MgMn2O8, Re substituting for Mn in a sheet, 1 in 6 | DFT (PBEsol) (remark: doubtful) | E_vac − E_CBM 6.48 eV
Mn2GeI6 [P-31m] | SCAN+rVV10 (remark: not the ground state; doubtful: it includes the strain energy of another functional's geometry) | formation energy from the elements -0.84 eV per atom
CaNi4Si6 [I-42m], (001) surface, 4.2 Å film | DFT (r2SCAN) | surface energy per unit area 1.56 J/m2
(110) RhCoZnAl surface [F-43m, #216], 4.1 Å thick film | DFT (LDA) (remark: doubtful: it includes the strain energy of another functional's geometry) | surface energy per unit area 2.60 J/m2
ZrTiMoCu [F-43m] | BEEF-vdW | near-Fermi-level density of states (DOS, window half-width ≈ 0.4 eV) 0.809 states/eV per atom
Ta2O5 [Cmmm], V substituting for Ta, 1 in 8 | r2SCANh | calculated largest spacing between adjacent energy levels near the Fermi level 2.981 eV | calculated gap between the highest occupied and lowest unoccupied levels 2.981 eV; vs experimental value: Ta2O5 (phase not stated): band gap = 4.0 eV (n-type)
PdCo2Ta4Se12, Ta_Co^× defect in a sheet, 38 atoms/cell | HISS (remark: doubtful: the k-mesh, or the interpolation on it, may be too coarse) | work function Φ 5.13 eV
(110) Ti3Se surface [I-4, #82], 14.2 Å thick film | DFT (PBEsol) | near-Fermi-level density of states (DOS, window half-width ≈ 0.2 eV) 1.042 states/eV per atom
Ta3V4Sn [P4/mmm], neutral Sn vacancy, 32-atom cell | r2SCAN+SOC | near-Fermi-level density of states (DOS, window half-width ≈ 0.4 eV) 1.166 states/eV per atom
(10-10) IrRhPd surface [P-3m1, #164], 4.7 Å thick film | r2SCAN+SOC | near-Fermi-level density of states (DOS, window half-width ≈ 0.2 eV) 1.457 states/eV per atom
(100) MnNi3 surface [I4/mmm, #139], 3.5 Å thick film | PBEsol+DMFT | largest persistent d-electron local moment in the paramagnet 3.899 μB | instantaneous d-shell moment (maximum over sites) 3.983 μB
SrLa2RuO6 [R-3, #148], Li_i^× defect, 30 atoms/cell | HISS | calculated largest spacing between adjacent energy levels near the Fermi level 2.757 eV | calculated gap between the highest occupied and lowest unoccupied levels 2.757 eV | total spin moment per cell 5 μB | max. atomic spin moment m_s 1.437 μB
Ta3Nb5As3P5 [P1, #1], Ge_P defect (next to 6 Nb), sublattice concentration 1/10 | hybrid DFT (HSE06) (remark: doubtful: it includes the strain energy of another functional's geometry) | energy of substitution 1.93 eV
(11-20) Rb2YScS4 surface [P-3m1, #164], 7.8 Å thick film | r2SCAN+D3(BJ)-ATM | surface energy per unit area 0.67 J/m2
Cu2MoWO7 [P-1] | DFT (PBEsol) | volume per atom 12.0 Å³/atom
(100) Cs2SnCl2I2 surface [I4/mmm, #139], 11.1 Å thick film | hybrid DFT (HSE06) | E_vac − E_CBM 2.51 eV
(100) LaPtInGa2 surface [P4/nmm, #129], 4.4 Å thick film | DFT (r2SCAN) | surface energy per unit area 1.07 J/m2
(001) perovskite CaNbO3 surface, 5.5 Å thick film | DFT (PBEsol) | work function Φ 2.59 eV
Sr2CuO2At [R-3m, #166], Vac_At^× defect, 42 atoms/cell | r2SCAN+rVV10 | total spin moment per cell 1 μB | max. atomic spin moment m_s 0.013 μB
W3O8 [P2/c, #13], Ta_W defect (site 1 of 2), 16.7% Ta substitution | DFT (PBEsol) (remark: doubtful: the average over energy may be far from the value at the Fermi level itself, and can even change the other way) | near-Fermi-level density of states (DOS, window half-width ≈ 0.4 eV) 0.355 states/eV per atom
(001) MgZn2 surface [C2/c, #15], 4.8 Å thick film | DFT (LDA) (remark: doubtful: it includes the strain energy of another functional's geometry) | surface energy per unit area 0.64 J/m2
Ti2NbB4 [Immm], neutral Nb vacancy, 35-atom cell | HISS | near-Fermi-level density of states (DOS, window half-width ≈ 0.4 eV) 0.250 states/eV per atom
SrRhGe3 [I4mm], neutral Ge vacancy (4-fold site), 25-atom cell | hybrid DFT (HSE06) | near-Fermi-level density of states (DOS, window half-width ≈ 0.4 eV) 0.351 states/eV per atom
LuBiO3 [R3c, #161] | DFT (PBEsol) | volume per atom 14.9 Å³/atom
Nb2V3Rh [P6_3/mmc, #194] | MS-PBEl (remark: doubtful: it includes the strain energy of another functional's geometry) | formation energy from the elements -0.25 eV per atom
t-LaVO4, W_V defect, 25% W substitution | vdW-DF-cx+U | total spin moment per cell 0.999 μB | max. atomic spin moment m_s 0.385 μB
(100) Zn2CdTe3 surface [Cmc2_1, #36], 6.6 Å thick film | r2SCAN+rVV10 | E_vac − E_CBM 3.40 eV
NaAg3HfS4 [P-43m, #215], Ag_S^× defect, 36-atom host supercell, chemical potentials taken from the elemental phases | SCAN+rVV10 (remark: doubtful: it includes the strain energy of another functional's geometry) | ΔE_f 4.52 eV
HfZrNi12Sb2 [I4/mmm, #139] | DFT (r2SCAN) | formation energy from the elements -0.29 eV per atom
Ba2ZnSi2O7 [C2/c, #15], H_O defect (site 4 of 4), sublattice concentration 1/14 | r2SCAN+D3(BJ) | total spin moment per cell 1 μB | max. atomic spin moment m_s 0.103 μB
CsNa2Li3Bi2 [P3m1, #156] | DFT (PBEsol) | volume per atom 31.7 Å³/atom
Zr3Se2Te4 [P-3m1], Bi substituting for Zr (next to 6 Te), 1 in 12 | HSE06+D3(BJ) | near-Fermi-level density of states (DOS, window half-width ≈ 0.4 eV) 0.208 states/eV per atom